Simulation summary

gaseous GaMe2(O2CH)⁺, doublet, cation of: (formato)dimethylgallium; ωB97X-D3(BJ); θ(O–Ga–O) 67 °